* Ga2AlPAs2 (I-4m2), -1.2% biaxial strain in the (100) plane: GFN1-xTB (tight binding) energy relative to the unstrained cell 2.538 meV/atom, mean in-plane stress, positive in tension -1.519 GPa
* CdSnSi2O6 (C2/c): DFT (PBEsol) hole mass (harmonic mean over directions) 1.257 m_e